Computed values

Sb$_8$Te$_3$ (C2/m), neutral Sb monovacancy (site 2 of 4), supercell size: 33 atoms, chemical potential limit: Sb-rich by r²SCAN+D3(BJ) => formation energy 1.68 eV